First-principles data

the (110) MnFe5Ni4 surface (P4mm) (d_slab = 3.4 Å) was studied in GGA-PBEsol, where its γ_surf equals 2.7 J m-2.

Within HSEsol, the (100) MoAl surface (P4/nmm) (d_slab = 4.8 Å) (remark: doubtful: it includes the strain energy of another functional's geometry) is found to have a γ_surf of 3.0 J m-2.